ZnAuLa2Si2 (space group P-6m2, no. 187) / DFT (r2SCAN) (remark: metallic, and in good metals electrons carry most of the heat) / electronic thermal conductivity by Wiedemann Franz at 300 K 6.6 W/(m K) / bulk over shear modulus 1.81 / longitudinal sound speed 4.58 km/s / transverse sound speed 2.58 km/s / mean sound speed 2.87 km/s / Debye temperature 300 K / minimum lattice thermal conductivity 0.67 W/(m K)